| compound | symmetry | theory | remark | volume [Å³/atom] |
|---|---|---|---|---|
| tetragonal SnHg₃Mg₄S₆Te₂ | I4mm | r2SCAN | - | 24 |
| Ba3SrO4 | Amm2 | MACE-MPA-0 (machine-learned potential) | - | 27 |
| orthorhombic Au₃SbBi₂ | Cmcm | r2SCAN | - | 25 |
| monoclinic NbVO₅ | P2₁/m | HSE06+D3 | - | 12 |
| rhombohedral MoSiC₂ | R3m | PET-MAD-S 1.6 (machine-learned potential) | - | 12 |
| monoclinic Mg₈RhAu₃ | C2/m | PET-MAD-S 1.6 (machine-learned potential) | - | 18 |
| Nb8Mn3Fe5 | Pm-3m | SevenNet-l3i5 (machine-learned potential) | - | 14 |
| tetragonal MnAuZn₂ | I4̄m2 | PBEsol | - | 14 |
| orthorhombic VSnO₄ | Cmmm | PBEsol+U | - | 11 |
| tetragonal Ti₆CON | P4₂nm | PBEsol | - | 12 |
| tetragonal Co₃Cu₄ | I4mm | PET-OMat-S (machine-learned potential) | - | 11 |
| cubic Ba₂CoVO₆ | Fm3̄m | WC | doubtful: the run may have ended in a false, metastable or unconverged electronic or spin state | 12 |
| Pt3Ti2NiAl9 | R3 | LDA | - | 16 |
| orthorhombic Ba₃In₂Ge₂ | Immm | PET-OMat-S (machine-learned potential) | - | 35 |
| orthorhombic Li₂SrAsH | Cmcm | r2SCAN | - | 17 |
| monoclinic MgHgS₂ | Cm | PET-OMAD-S (machine-learned potential) | - | 22 |